First-principles data

the gas-phase protolysis SiBr2(OH)2 + H2O → SiBr(OH)3 + HBr
functional: ωB97M-V//ωB97X-D3(BJ)
remark: this method missed its lab check on activation energies; part of the path wasn't followed, so the barrier may be higher
activation enthalpy at 298 K relative to the separated reactants on the singlet surface: 43.9 kJ mol⁻¹

CoCl₂ + CH₃OH → CoH(CH₃O)Cl₂ (gas phase, oxidative addition)
functional: ωB97M-V//ωB97X-D3(BJ)
remark: this method missed its lab check on activation energies
doublet TS enthalpy relative to isolated reactants (T = 298 K): 266.2 kJ mol⁻¹

gas-phase reaction RuOF₃I + HI → RuOF₂I₂ + HF
functional: ωB97M-V//ωB97X-D3(BJ)
remark: this method missed its lab check on activation energies
activation enthalpy at 298 K relative to the separated reactants on the singlet surface: 40.6 kJ mol⁻¹

Ti(CH₃CH(CH₃)O)4 + CH₃OH → Ti(CH₃CH(CH₃)O)3(CH₃O) + CH₃CH(CH₃)OH (gas phase)
functional: r2SCAN-D4//ωB97X-D3(BJ)
remark: the same calculation in ωB97M-V missed its lab check on activation energies; the saddle lies below the separated products
activation enthalpy at 298 K relative to the separated reactants on the singlet surface: -9.0 kJ mol⁻¹